Calculated properties

crystal, symmetry, case, functional, E_surf [J/m²]
ordered TiGe0.5Si1.5, C2, "(100) facet, 6.4 Å film", DFT (PBE), 1.72